Relaxed structures from a DFT study of the ligand transfer Cl* + Hhfac → hfac* + HCl, which hands hfac to a top Cu atom (originally bonded to 3 Cl) on CuCl(110)

They can include metastable forms and reference structures, such as a clean host or a free molecule. Learned potentials proposed many of the starting structures, and made any amorphous part.

A slab (C5Cl40Cu40F6H2O2), relaxed in r2SCAN+rVV10 with the first 32 atoms held:
95
Lattice="13.0353 0 0 -4.3451 12.2898 0 0 0 27.5" pbc="T T F"
Cl 12.092 0.632 6
Cl 7.573 3.756 6.148
Cl -0.889 9.803 6.06
Cl 0.627 3.82 6.333
Cl 3.107 6.953 6.313
Cl 5.099 0.715 6.448
Cl 9.608 7.147 6.45
Cl 5.309 10.296 6.463
Cu 8.016 5.711 7.099
Cu 1.366 5.764 7.077
Cu 10.294 0.225 7.222
Cu 11.758 2.483 7.181
Cu 5.871 2.699 7.224
Cu 3.611 8.974 7.188
Cu -2.691 9.455 7.328
Cu -1.094 11.67 7.266
Cu 2.145 3.43 7.918
Cu 6.045 8.844 7.964
Cu 6.531 0.424 8.143
Cu -1.965 7.074 8.071
Cl 1.945 0.923 8.221
Cl 4.275 4.064 8.2
Cu 4.342 6.754 8.201
Cu 12.612 0.35 8.257
Cu 8.169 3.28 8.26
Cl 10.572 4.003 8.264
Cu -0.366 9.421 8.283
Cl 8.449 10.142 8.255
Cl 1.986 10.181 8.281
Cl 8.697 0.835 8.622
Cl 6.624 6.789 8.587
Cl 0.17 7.002 8.607
Cu 11.74 2.756 9.726
Cu 5.555 2.978 9.749
Cu 3.284 9.037 9.744
Cu -1.267 12.115 9.831
Cu -3.249 9.345 9.891
Cl 0.966 3.71 10.02
Cl 5.29 0.731 10.18
Cl 9.86 6.971 10.164
Cl 5.439 9.88 10.16
Cl 3.251 6.829 10.278
Cl 11.873 0.604 10.386
Cl 7.606 3.828 10.38
Cl -1.07 9.922 10.398
Cu 1.123 5.886 10.703
Cu 5.279 12.084 10.684
Cu 7.985 6.036 11.042
Cl 2.243 0.758 11.928
Cl 4.293 3.712 11.883
Cl 11.055 3.843 11.921
Cl 2.199 10.05 11.879
Cl 8.64 9.897 12.032
Cu 1.858 3.527 12.071
Cu 6.078 0.179 12.244
Cl 8.411 0.875 12.239
Cu 10.406 6.231 12.248
Cl -0.131 7.025 12.217
Cu 6.272 9.445 12.236
Cl 6.338 6.961 12.279
Cu 3.908 5.848 12.402
Cu 0.168 0.254 12.462
Cu 8.938 4.055 12.52
Cu 0.125 9.469 12.528
Cu 3.856 9.429 13.196
Cu 5.368 11.654 13.199
Cu -0.538 2.614 13.283
Cu 5.681 2.61 13.286
Cu 1.494 5.783 13.256
Cu 9.786 8.492 13.317
Cu -0.668 11.849 13.254
Cu 8.168 6.424 13.565
Cl 11.658 0.645 13.981
Cl 3.142 7.233 13.963
Cl 7.404 3.85 14.057
Cl -1.407 9.888 14.081
Cl 1.165 3.748 14.192
Cl 5.326 0.662 14.315
Cl 5.627 9.825 14.442
Cl 10.24 6.636 14.486
H 5.856 5.458 15.433
O 7.084 6.65 15.394
F 8.328 9.071 15.707
O 4.998 5.217 15.877
C 6.708 7.42 16.297
F 2.457 5.488 16.685
C 4.717 6.159 16.734
C 7.684 8.526 16.745
C 5.488 7.259 16.998
F 7.067 9.5 17.418
C 3.436 5.874 17.503
F 8.603 7.977 17.554
H 5.175 7.972 17.742
F 3.028 6.952 18.178
F 3.652 4.886 18.384

A slab (C5Cl40Cu40F6H2O2), relaxed in r2SCAN+rVV10 with the first 32 atoms held:
95
Lattice="13.0353 0 0 -4.3451 12.2898 0 0 0 27.5" pbc="T T F"
Cl 12.092 0.632 6
Cl 7.573 3.756 6.148
Cl -0.889 9.803 6.06
Cl 0.627 3.82 6.333
Cl 3.107 6.953 6.313
Cl 5.099 0.715 6.448
Cl 9.608 7.147 6.45
Cl 5.309 10.296 6.463
Cu 8.016 5.711 7.099
Cu 1.366 5.764 7.077
Cu 10.294 0.225 7.222
Cu 11.758 2.483 7.181
Cu 5.871 2.699 7.224
Cu 3.611 8.974 7.188
Cu -2.691 9.455 7.328
Cu -1.094 11.67 7.266
Cu 2.145 3.43 7.918
Cu 6.045 8.844 7.964
Cu 6.531 0.424 8.143
Cu -1.965 7.074 8.071
Cl 1.945 0.923 8.221
Cl 4.275 4.064 8.2
Cu 4.342 6.754 8.201
Cu 12.612 0.35 8.257
Cu 8.169 3.28 8.26
Cl 10.572 4.003 8.264
Cu -0.366 9.421 8.283
Cl 8.449 10.142 8.255
Cl 1.986 10.181 8.281
Cl 8.697 0.835 8.622
Cl 6.624 6.789 8.587
Cl 0.17 7.002 8.607
Cu 11.795 2.786 9.719
Cu 5.527 2.926 9.725
Cu 3.275 9.049 9.759
Cu -1.302 12.117 9.847
Cu -3.213 9.35 9.872
Cl 0.987 3.733 10.055
Cl 5.435 9.903 10.134
Cl 5.305 0.698 10.194
Cl 9.841 6.971 10.171
Cl 3.261 6.836 10.28
Cl 11.9 0.63 10.393
Cl 7.581 3.812 10.366
Cl -1.044 9.928 10.398
Cu 1.113 5.945 10.679
Cu 5.328 12.102 10.714
Cu 7.853 6.081 10.813
Cl 4.4 3.704 11.859
Cl 11.005 3.866 11.881
Cl 2.253 10.004 11.91
Cl 2.288 0.751 11.962
Cl 8.643 9.938 11.972
Cu 2.116 3.819 12.062
Cu 6.102 0.226 12.236
Cl -0.208 7.049 12.193
Cl 6.31 6.972 12.24
Cu 6.275 9.476 12.199
Cl 8.455 0.882 12.273
Cu 10.444 6.222 12.261
Cu 8.87 3.952 12.428
Cu 3.939 5.823 12.43
Cu 0.21 0.252 12.497
Cu 0.167 9.509 12.545
Cu 1.509 5.978 13.242
Cu 3.916 9.409 13.241
Cu 5.358 11.615 13.239
Cu -0.714 2.569 13.297
Cu 8.135 6.273 13.333
Cu 9.718 8.517 13.27
Cu -0.597 11.863 13.293
Cu 5.567 2.737 13.655
Cl 11.681 0.591 14.015
Cl 0.938 3.897 14.007
Cl 3.212 7.202 14.027
Cl 7.429 3.985 14.082
Cl -1.412 9.883 14.051
Cl 5.493 0.565 14.351
Cl 5.744 9.77 14.436
Cl 9.987 6.703 14.499
H 2.817 1.997 14.724
O 3.973 3.285 14.949
O 2.315 1.275 15.187
F 5.206 5.346 16.06
C 4.002 3.31 16.199
C 2.508 1.443 16.473
C 4.915 4.341 16.877
C 3.288 2.412 17.033
F -2.243 11.474 16.951
F 0.426 0.551 17.074
F 6.063 3.746 17.249
C 1.74 0.425 17.294
F 4.339 4.84 17.982
H 3.364 2.485 18.107
F 1.964 0.585 18.602

A slab (C5Cl40Cu40F6H2O2), relaxed in r2SCAN+rVV10 with the first 32 atoms held:
95
Lattice="13.0353 0 0 -4.3451 12.2898 0 0 0 27.5" pbc="T T F"
Cl 12.092 0.632 6
Cl 7.573 3.756 6.148
Cl -0.889 9.803 6.06
Cl 0.627 3.82 6.333
Cl 3.107 6.953 6.313
Cl 5.099 0.715 6.448
Cl 9.608 7.147 6.45
Cl 5.309 10.296 6.463
Cu 8.016 5.711 7.099
Cu 1.366 5.764 7.077
Cu 10.294 0.225 7.222
Cu 11.758 2.483 7.181
Cu 5.871 2.699 7.224
Cu 3.611 8.974 7.188
Cu -2.691 9.455 7.328
Cu -1.094 11.67 7.266
Cu 2.145 3.43 7.918
Cu 6.045 8.844 7.964
Cu 6.531 0.424 8.143
Cu -1.965 7.074 8.071
Cl 1.945 0.923 8.221
Cl 4.275 4.064 8.2
Cu 4.342 6.754 8.201
Cu 12.612 0.35 8.257
Cu 8.169 3.28 8.26
Cl 10.572 4.003 8.264
Cu -0.366 9.421 8.283
Cl 8.449 10.142 8.255
Cl 1.986 10.181 8.281
Cl 8.697 0.835 8.622
Cl 6.624 6.789 8.587
Cl 0.17 7.002 8.607
Cu 11.801 2.797 9.722
Cu 5.506 2.901 9.736
Cu 3.284 9.03 9.742
Cu -1.433 11.959 9.805
Cu -3.154 9.489 9.879
Cl 0.994 3.752 10.05
Cl 5.436 9.904 10.13
Cl 5.272 0.677 10.18
Cl 9.85 7.03 10.167
Cl 3.261 6.823 10.287
Cl 11.887 0.641 10.384
Cl 7.561 3.82 10.36
Cl -0.969 9.865 10.446
Cu 1.09 5.957 10.711
Cu 5.331 12.103 10.713
Cu 7.884 6.088 10.784
Cl 2.252 0.733 11.864
Cl 4.385 3.669 11.93
Cl 11.012 3.901 11.862
Cl 2.303 10.013 11.921
Cl 8.665 9.975 11.977
Cu 2.071 3.812 12.073
Cu 6.006 0.184 12.233
Cu 10.495 6.279 12.246
Cl 6.33 6.993 12.212
Cl -0.19 7.064 12.231
Cu 6.298 9.497 12.191
Cl 8.444 0.87 12.262
Cu 8.885 4.027 12.417
Cu 3.941 5.812 12.415
Cu 0.207 0.297 12.53
Cu 0.239 9.758 12.643
Cu 5.358 11.623 13.238
Cu -0.711 2.618 13.278
Cu 1.522 5.986 13.27
Cu 8.173 6.356 13.292
Cu 9.752 8.566 13.277
Cu 3.956 9.392 13.263
Cu 5.811 2.603 13.42
Cu -0.753 12.061 13.48
Cl 11.663 0.647 14.014
Cl 0.947 3.903 14.044
Cl 3.257 7.191 14.033
Cl 7.435 4.033 14.062
Cl -1.384 9.926 14.088
Cl 5.551 0.586 14.376
Cl 5.792 9.793 14.435
Cl 9.998 6.739 14.496
H 3.254 2.481 14.739
O 2.422 1.037 14.949
O 3.786 3.211 15.174
F -3.447 11.454 16.034
C 2.406 0.991 16.194
C 3.695 2.998 16.465
F 5.719 4.076 16.942
C -2.635 12.089 16.869
C 3.031 1.951 17.035
F 3.911 5.267 17.008
C 4.421 4.059 17.268
F -1.711 11.22 17.314
F 0.996 0.211 17.929
H 2.987 1.86 18.109
F 4.318 3.83 18.581

A slab (C5Cl39Cu40F6HO2), relaxed in r2SCAN+rVV10 with the first 32 atoms held:
93
Lattice="13.0353 0 0 -4.3451 12.2898 0 0 0 27.5" pbc="T T F"
Cl 12.092 0.632 6
Cl 7.573 3.756 6.148
Cl -0.889 9.803 6.06
Cl 0.627 3.82 6.333
Cl 3.107 6.953 6.313
Cl 5.099 0.715 6.448
Cl 9.608 7.147 6.45
Cl 5.309 10.296 6.463
Cu 8.016 5.711 7.099
Cu 1.366 5.764 7.077
Cu 10.294 0.225 7.222
Cu 11.758 2.483 7.181
Cu 5.871 2.699 7.224
Cu 3.611 8.974 7.188
Cu -2.691 9.455 7.328
Cu -1.094 11.67 7.266
Cu 2.145 3.43 7.918
Cu 6.045 8.844 7.964
Cu 6.531 0.424 8.143
Cu -1.965 7.074 8.071
Cl 1.945 0.923 8.221
Cl 4.275 4.064 8.2
Cu 4.342 6.754 8.201
Cu 12.612 0.35 8.257
Cu 8.169 3.28 8.26
Cl 10.572 4.003 8.264
Cu -0.366 9.421 8.283
Cl 8.449 10.142 8.255
Cl 1.986 10.181 8.281
Cl 8.697 0.835 8.622
Cl 6.624 6.789 8.587
Cl 0.17 7.002 8.607
Cu 5.158 2.636 9.651
Cu 3.22 8.95 9.734
Cu 11.815 2.871 9.78
Cu -1.484 11.887 9.788
Cu -3.136 9.527 9.866
Cl 1.003 3.767 10.038
Cl 5.381 9.936 10.104
Cl 5.315 0.511 10.218
Cl 9.905 7.041 10.159
Cl 7.404 3.834 10.327
Cl 3.315 6.789 10.308
Cl 11.861 0.675 10.377
Cl -0.957 9.811 10.458
Cu 1.196 6.003 10.712
Cu 5.299 12.118 10.727
Cu 8.016 6.093 10.952
Cu 9.247 3.845 11.403
Cl 4.376 3.528 11.8
Cl 2.21 0.61 11.892
Cl 8.638 9.933 11.948
Cu 2.102 3.804 12.038
Cl 2.256 9.916 11.977
Cl 11.245 3.873 12.11
Cl 6.287 6.989 12.068
Cu 6.248 9.446 12.139
Cu 10.294 6.169 12.223
Cu 6.064 0.112 12.318
Cl 8.405 0.871 12.299
Cl -0.094 6.99 12.307
Cu 0.14 0.087 12.489
Cu 0.183 9.43 12.664
Cu 1.711 5.965 13.247
Cu 5.284 11.559 13.218
Cu 4.258 5.284 13.324
Cu 9.723 8.524 13.289
Cu 3.94 9.285 13.261
Cu -0.628 11.944 13.274
Cu 4.76 2.002 13.444
Cu -0.358 2.392 13.536
Cu 7.942 6.541 13.501
Cl 11.651 0.543 14.028
Cl 1.184 3.819 14.087
Cl -1.461 9.899 14.06
Cl 3.366 7.126 14.188
Cl 9.954 6.616 14.417
Cl 5.793 9.751 14.394
Cl 5.531 0.244 14.529
O 4.496 3.66 14.655
O 6.533 5.578 14.7
C 4.571 3.81 15.913
C 6.297 5.544 15.932
F 3.149 1.907 16.065
F 7.425 7.618 16.189
C 5.373 4.72 16.586
C 3.631 2.941 16.764
C 7.15 6.466 16.824
F 8.32 5.871 17.114
F 2.584 3.67 17.191
H 5.29 4.785 17.661
F 4.252 2.454 17.848
F 6.55 6.772 17.979

A slab (C5Cl40Cu40F6H2O2), relaxed in r2SCAN+rVV10 with the first 32 atoms held:
95
Lattice="13.0353 0 0 -4.3451 12.2898 0 0 0 27.5" pbc="T T F"
Cl 12.092 0.632 6
Cl 7.573 3.756 6.148
Cl -0.889 9.803 6.06
Cl 0.627 3.82 6.333
Cl 3.107 6.953 6.313
Cl 5.099 0.715 6.448
Cl 9.608 7.147 6.45
Cl 5.309 10.296 6.463
Cu 8.016 5.711 7.099
Cu 1.366 5.764 7.077
Cu 10.294 0.225 7.222
Cu 11.758 2.483 7.181
Cu 5.871 2.699 7.224
Cu 3.611 8.974 7.188
Cu -2.691 9.455 7.328
Cu -1.094 11.67 7.266
Cu 2.145 3.43 7.918
Cu 6.045 8.844 7.964
Cu 6.531 0.424 8.143
Cu -1.965 7.074 8.071
Cl 1.945 0.923 8.221
Cl 4.275 4.064 8.2
Cu 4.342 6.754 8.201
Cu 12.612 0.35 8.257
Cu 8.169 3.28 8.26
Cl 10.572 4.003 8.264
Cu -0.366 9.421 8.283
Cl 8.449 10.142 8.255
Cl 1.986 10.181 8.281
Cl 8.697 0.835 8.622
Cl 6.624 6.789 8.587
Cl 0.17 7.002 8.607
Cu 11.737 2.753 9.725
Cu 3.281 9.038 9.747
Cu 5.547 2.979 9.755
Cu -1.271 12.108 9.828
Cu -3.251 9.344 9.892
Cl 0.964 3.709 10.02
Cl 5.29 0.73 10.179
Cl 9.861 6.97 10.164
Cl 5.435 9.883 10.157
Cl 3.248 6.829 10.277
Cl 11.875 0.603 10.386
Cl 7.601 3.829 10.378
Cl -1.068 9.918 10.4
Cu 1.124 5.886 10.705
Cu 5.279 12.088 10.685
Cu 7.983 6.036 11.036
Cl 2.253 0.755 11.929
Cl 4.28 3.715 11.883
Cl 11.047 3.842 11.921
Cl 2.203 10.051 11.882
Cl 8.642 9.897 12.03
Cu 1.827 3.521 12.078
Cu 6.078 0.18 12.242
Cl 8.412 0.879 12.24
Cu 10.4 6.224 12.248
Cl -0.132 7.019 12.22
Cu 6.277 9.454 12.229
Cl 6.333 6.964 12.269
Cu 3.928 5.856 12.403
Cu 0.175 0.282 12.465
Cu 8.927 4.053 12.518
Cu 0.13 9.463 12.529
Cu 3.865 9.434 13.197
Cu 5.371 11.661 13.199
Cu -0.524 2.636 13.282
Cu 5.669 2.61 13.282
Cu 1.508 5.79 13.253
Cu 9.781 8.485 13.314
Cu -0.664 11.839 13.26
Cu 8.156 6.422 13.565
Cl 11.661 0.664 13.977
Cl 3.149 7.241 13.961
Cl 7.39 3.858 14.053
Cl -1.407 9.878 14.079
Cl 1.177 3.76 14.206
Cl 5.327 0.663 14.314
Cl 5.642 9.833 14.438
Cl 10.23 6.63 14.486
H 5.839 5.466 15.426
O 7.065 6.668 15.385
F 8.35 9.052 15.74
O 4.986 5.22 15.876
C 6.695 7.426 16.3
F 2.444 5.515 16.705
C 4.711 6.154 16.744
C 7.668 8.527 16.763
C 5.481 7.253 17.01
F 7.039 9.517 17.403
C 3.439 5.857 17.523
F 8.551 7.978 17.61
H 5.174 7.958 17.765
F 3.055 6.915 18.242
F 3.657 4.835 18.364
